## lead monoxide in P4/nmm, no. 129
r2SCAN+rVV10 results
static dielectric constant κ: 15.8
observed: static permittivity 25.9 (tetragonal, 298 K)

## NaCa3Ag2P3 in Amm2
r2SCAN, averaged at 300 K results
average hole effective mass: 0.27 m_0

## FeCoAl2 in P4/mmm
DFT-r2SCAN results
total magnetic moment per atom: 0.00 Bohr magnetons per atom

## YSiB3O8 in P2_1/c, no. 14
DFT-r2SCAN results
total magnetic moment per atom: 0.00 Bohr magnetons per atom

## barium lead sulfide Ba3PbS4 in Pm-3m, no. 221
DD-r2SCANH with spin-orbit coupling results
Eg^dir − Eg (DD-r2SCANH): 0.00 eV

## Sc(SCN)S in P2_1/m, no. 11
r2SCAN+rVV10 results
remark: without LO-TO splitting
highest-frequency Γ mode without LO–TO splitting: 2020 cm⁻¹

## ScBeSiAs in P4/nmm, no. 129
anisotropic Eliashberg theory in PBEsol results
Tc (aniso. Eliashberg): 0.0 K

## cadmium titanium sulfide CdTiS3 in I-42d, no. 122
an independent-particle absorption spectrum (r2SCAN, shifted to HSE06's gap) results
birefringence at 589 nm: 0.048
n(589 nm): 2.70
computed absorption onset offset E_onset − Eg: 0.25 eV

## rubidium copper oxide RbCuO in I4/mmm, no. 139
r2SCAN+rVV10 results
ρ: 4.30 g cm⁻³
energy relative to competing phases: -55 meV/atom
E_coh: 3.68 eV per atom

## intermetallic ThHg6 in P4/mmm, no. 123
r2SCAN, for the best-conducting or the mean polarisation results
lowest plasmon excitation energy (polarization-averaged or polarized along the best-conducting direction): 8.80 eV

## magnesium titanium nitride MgTi3N4 in Cmmm, no. 65
phonons alone in r2SCAN, at 300 K results
electron λ_mfp (300 K, r2SCAN): 3.9 nm

## C15 ZrW2
anisotropic Eliashberg theory in PBEsol results
Tc (aniso. Eliashberg): 0.0 K
observed: superconducting temperature 2.16 K